Calculated properties

* BaCu₂Sn₂ (I4/mmm): r2SCAN meta-GGA tin 5p occupation number per atom 3.4, E_F-referenced center of mass of the occupied Sn 5p partial DOS -2.38 eV
* PdPt₉Ga₂ (P4/mmm): r2SCAN meta-GGA shear modulus G 59.3 GPa, Young's modulus E 164 GPa, negative ratio of transverse to axial strain 0.39, theoretical density 18.4 g/cc, bulk modulus under hydrostatic loading 243 GPa, universal anisotropy factor A_U 0.34
* YMg₄Pt₅ (P4/mmm): r2SCAN meta-GGA plasma frequency 6.10 eV, square root of the mean-square Fermi velocity 9.36 ×10⁵ m/s, bulk resistivity × electron mean free path 12.9 ×10⁻¹⁶ Ω m², ħω_p,min 5.53 eV, Drude plasma energy (maximum over directions) 6.36 eV, best-axis ρλ 11.9 ×10⁻¹⁶ Ω m²
* Tl3(SeH)4 (P-1): r²SCAN+rVV10 imaginary part of the interband dielectric function at 0.5 eV 1.4, imaginary part of the interband dielectric function at 0.75 eV 1.7, imaginary part of the interband dielectric function at 1 eV 2.4, imaginary part of the interband dielectric function at 1.25 eV 1.7, imaginary part of the interband dielectric function at 1.5 eV 2.1, imaginary part of the interband dielectric function at 2 eV 2.0
* Ag₇Hf₆F₃₁ (R-3): r2SCAN meta-GGA energy separation between the two highest valence bands 0.00 eV
* CsSm₂AgS₄ (Cmcm): r²SCAN+rVV10 volume 26.2 Å3/atom
* C₂₀H₃₂Ag₂N₆O₆P₂ (P-1): r²SCAN+rVV10 closest Ag–O contact distance 2.29 Å
* Sr2SiS4 (Pnma): r²SCAN+rVV10 b-axis electron effective mass 0.71 m_0, electron effective mass m_e* along the c direction 0.75 m_0, conduction-band effective mass along a 35 m_0
* Ba₃(SeO₃)₂Br₂ (C2/c): r²SCAN with spin–orbit coupling electronic band gap at the r2SCAN+SOC level 4.65 eV
* Mg₂NiPd (P4/mmm): r2SCAN meta-GGA CIE L* 80, CIELAB a* 1, b* 5, CIELAB chroma C* 5
* Ca₂Mn₂Ge₂N (C2/m): r2SCAN meta-GGA ⟨q_Bader⟩(Ca) 1.40 e, ⟨q_Bader⟩(Mn) 0.61 e, ⟨q_Bader⟩(Ge) -1.15 e, ⟨q_Bader⟩(N) -1.71 e
* Ti₅Nb₂O₁₄ (Cmmm): r²SCAN+U closest Nb–O contact distance 1.93 Å, closest Ti–O contact distance 1.94 Å
* double perovskite La₂ZnPtO₆: r²SCAN with spin–orbit coupling electronic band gap at the r2SCAN+SOC level 2.00 eV
* Ca₃MnNi₈ (R3m): r2SCAN meta-GGA volume 14.3 Å3/atom
* CsScNpSe5 (Cmcm): r²SCAN+rVV10 density-of-states mass of conduction electrons 8.9 m_0, N_c at 300 K 6.6e+20 cm^-3, energy separation to the next conduction band of the same spin 0.00 eV, exchange splitting between the conduction band minima of the two spin channels 0.89 eV, effective mass of holes 0.46 m_0, hole DOS mass m_dh 0.50 m_0
* Y4Zr3O12 (P-1): r2SCAN meta-GGA volume 13.2 Å3/atom